{"compound": "GeO8Si2Sn", "space_group": "No. 10", "system": "neutral Si vacancy (V(Si)), 48-atom supercell", "method": "N12", "total spin moment m_s of the cell [μ_B]": 4.003, "largest atomic spin magnetic moment [μ_B]": 0.626}